Simulation summary

monoclinic Ba2LaO6Sb (space group C2/m)
functional: r2SCAN meta-GGA
average volume per atom: 16.2 Å³/atom